[PBE+U] KMnF5 [Cmce]: magnetic moment = 0.43 μB/atom
[PBEsol] Fe3CoS2Se2 [Pm], [100] axis strained uniaxially by -3%: lattice constant a = 4.965 Å, lattice constant b = 3.318 Å, lattice constant c = 6.336 Å, density = 7.232 g/cm³, mean distance to the nearest neighbour = 2.194 Å, shortest distance from Co to its first shell of neighbours = 2.194 Å
[MACE-MPA-0 (machine-learned potential)] Ba6SiN2Te [P-6m2] (remark: without LO-TO splitting): highest zone-center phonon = 342 cm-1
[LDA] Ti3Pd4NiSi8 [Pm], -1.5% uniaxial strain along [100]: density of states within about 0.4 eV of the Fermi level = 0.441 states/eV per atom
[vdW-DF] VSnS4 [P-3m1]: shear modulus (Hill average) = 14.73 GPa, Young's modulus (Hill average) = 37.42 GPa, elastic constant C11 = 96.36 GPa, elastic constant C12 = 30.52 GPa, elastic constant C13 = 11.12 GPa, elastic constant C33 = 20.26 GPa
[MACE-MPA-0 (machine-learned potential)] PtRuGeSi [Pmc21]: lowest optical phonon at the zone centre (negative if imaginary) = 72.05 cm⁻¹
[RPBE] Sb2Te3, 2D form: ionization potential = 4.71 eV
[MACE-MPA-0 (machine-learned potential)] InGaNSb [P3m1], biaxially strained by +2% in the (0001) plane: energy relative to the unstrained cell = 4.872 meV/atom, mean in-plane stress, positive in tension = 1.732 GPa